At the r²SCAN level, a Zn atom (bonded to 4 O; 3.46 Å from the defect) at interstitial H (charge -1; as a hydroxyl; nearest metals Zn at 2.4 Å, Zn at 2.4 Å, Ga at 2.5 Å, In at 2.9 Å and Ga at 2.9 Å) in amorphous InGaZnO4 of low density (5.53 g/cm³) (remark: such values missed their lab check; a learned potential made the glass; metals trap two of the electrons, and in HSE06 such forms are almost never as stable as charge +1; includes a lasting rearrangement of the glass) shows a ⁶⁷Zn NQCC (C_Q) of 17.1 MHz and an electric-field-gradient (EFG) asymmetry η of 0.75.